scission of surface-bound C2H5 into surface-bound CH3 and CH2 on Ru(0001) was studied in rev-vdW-DF2, where its C-C distance in the transition state (breaking bond) equals 2.01 Å, its magnitude of the transition state's imaginary frequency (rigid slab) equals 535 cm-1, its net Bader charge on the adsorbate in the transition state equals -0.38 e and its zero-point correction to the forward barrier equals -0.12 eV.